Simulation summary

Compound & Symmetry & Case & Theory & Remark & Step dipole moment per repeat unit (positive when it reduces the work function) [D] \\
\hline
cubic Rh & Fm-3m & ledge along [011] on the (100)-oriented surface, unreconstructed, one layer high, from the vicinal (7 -1 1) surface with terraces 9.3 Å wide & LDA on rescaled PBEsol geometries & such dipoles came out smaller than the few measured ones & 0.100 \\
Mo & Im-3m & step along [01-1] (that of faces tilted towards (111)) on the (211) surface, unreconstructed, one layer high, from the vicinal (855) surface with terraces 11.7 Å wide & r2SCAN+rVV10 on rescaled PBEsol geometries & rough, as it depends on the slab's thickness; such dipoles came out smaller than the few measured ones & 0.113 \\
Ni1 Si2 & - & close-packed B-type step (triangular microfacet) on the (111) surface, fluorite structure, unreconstructed, terrace ending in a whole Si-Ni-Si layer, one layer high, from the vicinal (221) surface with terraces 11.0 Å wide, third lowest-energy edge termination in PBEsol at midway chemical potentials, whose least coordinated atom is Si with 4 neighbours, with 1 more Si atom per period than the crystal and its terraces would have & PBEsol & such dipoles came out smaller than the few measured ones & -0.343 \\
cubic W & Im-3m & ledge along [1-11] on the (110)-oriented surface, unreconstructed, one layer high, from the vicinal (4 3 -1) surface with terraces 9.0 Å wide & LDA on rescaled PBEsol geometries & such dipoles came out smaller than the few measured ones & 0.163 \\
RuAl & Pm-3m & step along [010] on the Al-ended (100) surface, unreconstructed, one layer high, from the vicinal (201) surface with terraces 6.0 Å wide, second lowest-energy edge termination in PBEsol at midway chemical potentials, whose least coordinated atom is Al with 8 neighbours, with 0.5 fewer Al atoms per period than the crystal and its terraces would have & r2SCAN+rVV10 on rescaled PBEsol geometries & such dipoles came out smaller than the few measured ones & -0.596 \\
cubic Al1 Ni1 & Pm-3m & [010]-oriented step edge on the aluminum-terminated (100) face, unreconstructed, one layer high, from the vicinal (301) surface with terraces 8.6 Å wide, second lowest-energy edge termination in PBEsol at midway chemical potentials, whose least coordinated atom is Al with 6 neighbours, with 0.5 more Al atoms per period than the crystal and its terraces would have & LDA on rescaled PBEsol geometries & such dipoles came out smaller than the few measured ones & -0.114 \\
Mo1 Si2 & - & ledge along [1-11] on the (110)-oriented surface, C11b structure, unreconstructed, one layer high, from the vicinal (2 1 -1) surface with terraces 5.9 Å wide, second lowest-energy edge termination in PBEsol at midway chemical potentials, whose least coordinated atom is Si with 5 neighbours, with 1 more Si atom per period than the crystal and its terraces would have & LDA on rescaled PBEsol geometries & such dipoles came out smaller than the few measured ones & -0.565 \\
CoSi2 & - & open step along [11-2] on the (111) surface, fluorite structure, unreconstructed, terrace ending in a whole Si-Co-Si layer, one layer high, from the vicinal (132) surface with terraces 7.5 Å wide, second lowest-energy edge termination in PBEsol at midway chemical potentials, whose least coordinated atom is Si with 5 neighbours, stoichiometric & r2SCAN+rVV10 on rescaled PBEsol geometries & such dipoles came out smaller than the few measured ones & 0.405 \\
cubic Al & Fm-3m & open step edge parallel to [11-2] between (111) terraces, unreconstructed, one layer high, from the vicinal (132) surface with terraces 5.7 Å wide & RPBE on rescaled PBEsol geometries & rough, as it depends on the slab's thickness; such dipoles came out smaller than the few measured ones & -0.082 \\
cubic Cu & Fm-3m & close-packed B-type step (triangular microfacet) on the (111) surface, unreconstructed, one layer high, from the vicinal (221) surface with terraces 7.3 Å wide & PBEsol & such dipoles came out smaller than the few measured ones & 0.145 \\
hexagonal Ru & P6$_3$/mmc & ledge along [0001] on the (10-10)-oriented surface, unreconstructed, terrace ending in a close pair of planes, one layer high, from the vicinal (6-1-50) surface with terraces 14.8 Å wide, second lowest-energy edge termination in PBEsol, whose least coordinated atom is Ru with 5 neighbours & RPBE on rescaled PBEsol geometries & such dipoles came out smaller than the few measured ones & 0.398 \\
Al3 Sc1 & - & open step edge parallel to [11-2] between (111) terraces, L12 structure, unreconstructed, one layer high, from the vicinal (132) surface with terraces 5.8 Å wide, second lowest-energy edge termination in PBEsol at midway chemical potentials, whose least coordinated atom is Al with 6 neighbours, with 0.33 fewer Sc atoms per period than the crystal and its terraces would have & PBEsol & rough, as it depends on the slab's thickness; such dipoles came out smaller than the few measured ones & -0.033 \\
Ta & Im-3m & step along [1-10] on the (110) surface, unreconstructed, one layer high, from the vicinal (5 5 -2) surface with terraces 8.2 Å wide & LDA on rescaled PBEsol geometries & such dipoles came out smaller than the few measured ones & 0.508 \\